First-principles data

## gaseous TeCl(NH2), name: amidochlorotellurium
ωB97M-V without VV10//ωB97X-D3(BJ) results
remark: not checked against measurements
isotropic static electronic polarizability: 9.60 Å3

## the reaction BHOH* → BH* + OH* on Mo(110)
r2SCAN+rVV10//rev-vdW-DF2 results
remark: not checked against measurements
reaction energy with each species adsorbed separately: -0.25 eV

## intermetallic Al2Y (Fd-3m, no. 227), Cl_{Y}
LAK + defect scattering theory results
remark: not checked against measurements
specific residual resistivity (dilute limit): 48.9 μΩ cm per at.%

## amorphous InGaZnO4 with 6.9 OH groups/nm², surface O atom (bonded to Zn and Ga, and to O of the adsorbate; 0.6 Å below the adsorbate-free surface's top heavy atom) beside intact adsorbed O3, surface concentration Γ = 0.86 nm⁻²
r2SCAN+rVV10 results
remark: one small patch, and a learned potential made the glass; the surface is metastable, as it has a lower form; a bond of the surface opens
r(O-Zn): 1.93 angstrom
r(O-Ga): 1.98 angstrom
O–O bond length to the adsorbate: 1.49 angstrom

## loss of Cl⁻ from MnOCl2 on gas-phase electron attachment to leave neutral MnOCl
PBE0-D3(BJ)//ωB97X-D3(BJ) results
remark: not checked against measurements
0 K thermochemical limit for the reaction: -0.69 eV

## B–Rh pair (neutral atoms, isolated), lowest-energy electronic solution found, head-on encounter, energy as E_CM
scalar-relativistic Hartree-Fock results
remark: not checked against measurements
turning-point distance for a collision energy of 1 eV: 1.386 angstrom
turning-point distance for a collision energy of 3 eV: 1.306 angstrom
turning-point distance for a collision energy of 10 eV: 1.163 angstrom
turning-point distance for a collision energy of 30 eV: 0.994 angstrom
turning-point distance for a collision energy of 100 eV: 0.787 angstrom
turning-point distance for a collision energy of 300 eV: 0.583 angstrom

## one Rh atom on free-standing monolayer 1H-MoSe2 with one Se vacancy in the upper face, where it lands from below
r2SCAN+rVV10 results
remark: this method missed its lab check
Δz from the sheet mid-plane (positive upward): -2.80 angstrom

## gaseous GeCl(NH2)⁻, doublet, anion of: amidochlorogermanium
ωB97X-D3(BJ) results
germanium–chlorine distance: 2.406 angstrom
germanium–nitrogen distance: 1.920 angstrom
θ_Cl-Ge-N: 97 °

## amorphous In-Ga-Zn-O (In:Ga:Zn = 1:1:2), O atom (bonded to 1 In and 3 Ga at 1.82 to 2.50 Å), quenched, defect-free, sample ID 4
r2SCAN results
remark: such values missed their lab check; a learned potential made the glass
¹⁷O QCC (C_Q): -3.35 MHz
asymmetry parameter of the nuclear quadrupole interaction: 0.68

## amorphous HfO2 with 6.7 OH per nm², reaction [C6H6N]* + HfCp2Me2 → Me* + [C6H6N]Hf(C5H5)2Me (HfCp2Me2 = bis(cyclopentadienyl)dimethylhafnium) at a full inhibitor layer of aniline (bound by aniline + OH* → C6H6N* + H2O; 4.2 per nm²), 1.19 nm² cell, gas at 10 Pa
transition-state theory on HSE06-D3(BJ)//r2SCAN+rVV10 results
remark: not checked against measurements; one patch of a glass that a learned potential made; with estimated vibrations
Arrhenius activation energy E_a with the adsorbed state as initial state, T = 250 °C: 2.43 eV
log10 k_fwd (k_fwd in s⁻¹, adsorbed reactant) at 250 °C: -12.1
common logarithm of the rate coefficient for the reverse process (per second) at 250 °C: -9.8
activation energy from the local Arrhenius slope for gaseous product desorption at 250 °C: 1.02 eV
decadic logarithm of the rate constant for release of the gaseous product from the surface in s⁻¹ at 250 °C: 9.9
log10 of the probability of reaction per gas-surface collision at 250 °C: -24.1

## gas-phase reaction W(OiPr)5 → W(OH)(OiPr)4 + propene
ωB97M(2)//PBE0-D3(BJ) results
remark: not checked against measurements
ΔrH(298 K): 72.7 kJ mol⁻¹

## bare Cu(111) versus amorphous TiO2 with 4.1 OH per nm², initial uptake of HfCl4 after the inhibitor ethanol (100 Pa; a full layer wherever it stays), precursor at 10 Pa
transition-state theory on r2SCAN+rVV10 (no better than guessing on published processes) results
remark: this method missed its lab check on sticking probabilities; first steps on ideal surfaces, not a film's selectivity; one patch of a glass that a learned potential made; the limits are for a further step that takes 1 s or no time; this approach missed its lab check on selectivity; uptake on TiO2 may be too low
lower bound on log10(r_uptake on Cu(111) / r_uptake on TiO2) at 150 °C: -3.0
orders of magnitude by which uptake on Cu(111) is faster than on TiO2 at 150 °C, upper limit: 0.0

## amorphous SiO2 with 2.1 OSiMe3 and 2.1 OH per nm², etch step (*O)3Si(OSi(CH3)3) + HCl(g) → (*O)2SiCl(OSi(CH3)3) + *OH (HCl breaking the Si-O back bond), at the Si that starts bonded to O at 1.59, O at 1.61, O at 1.65 and O at 1.65 Å, whose 1.65 Å bond breaks, 1.45 nm² cell
r2SCAN+rVV10 results
remark: one patch of a glass that a learned potential made; one site of one small amorphous model; so low a frequency is only rough
lower limit on the imaginary-mode frequency ν_i at the saddle point: 100 1/cm

## the reaction CNH2* → NH2* + C* on Ni/Si-terminated NiSi(010) (axes b < a < c)
optB88-vdW//rev-vdW-DF2 results
remark: the same calculation in rev-vdW-DF2 missed its lab check
activation energy (E_a) relative to the adsorbed reactant state: 0.94 eV

## gaseous InH2⁻, singlet, anion of: indium dihydride
ωB97X-D3(BJ) results
harmonic vibrational frequency of mode 1 of 3 (ascending order): 694 1/cm
harmonic vibrational frequency of mode 2 of 3 (ascending order): 1272 1/cm
harmonic vibrational frequency of mode 3 of 3 (ascending order): 1276 1/cm

## AlH2(CH3) adsorbed on Al/Co-terminated CoAl(110)
RPBE//rev-vdW-DF2 results
remark: the same calculation in rev-vdW-DF2 missed its lab check on binding energies
ΔG_ads (harmonic approximation, 200 °C, 10 Pa): -1.90 eV
ΔG_ads (harmonic approximation, 300 °C, 10 Pa): -1.66 eV
ΔG_ads (harmonic approximation, 400 °C, 10 Pa): -1.42 eV